ordered PtGe0.5Si0.5 in Pmn21, orthorhombic, (100) surface, thickness t = 5.4 Å by GGA-PBE -> DOS within ~0.2 eV of EF 0.439 states/eV per atom
TaNbWC3 in Imm2, (010) surface, 6.7 Å film by GGA-PBE -> DOS within ~0.2 eV of EF 0.492 states/eV per atom
ordered W0.5Mo0.5Si2, (100) film, film thickness ca. 8 Å, Miller indices {001} referred to the underlying tetragonal lattice by GGA-PBEsol -> DOS within ~0.2 eV of EF 0.560 states/eV per atom
Mg2Zn, (001) film, approximately 10 Å in thickness, {0001}-oriented in the parent hexagonal frame, cadmium in place of the outermost magnesium by DFT-LDA (remark: doubtful) -> DOS within ~0.2 eV of EF 0.395 states/eV per atom
TiCrN2 in P4/mmm, tetragonal by GGA-PBE -> DOS within ~0.2 eV of EF 0.350 states/eV per atom, average band velocity magnitude at EF 5.357 10⁵ m/s, spin polarisation in the vicinity of the Fermi level -10.66 %, largest local magnetic moment (spin contribution) 2.142 μB
Zr2CN in R-3m by optB88-vdW -> DOS within ~0.2 eV of EF 0.257 states/eV per atom, average band velocity magnitude at EF 8.063 10⁵ m/s
In2Sb2Se3Te3 in Cm, monoclinic, sheet, 2L by PBE+D3(BJ) (remark: doubtful) -> DOS within ~0.2 eV of EF 0.061 states/eV per atom
BaIn4 in I4/mmm, tetragonal, (100) surface, thickness t = 7.4 Å by r2SCAN meta-GGA -> DOS within ~0.2 eV of EF 0.678 states/eV per atom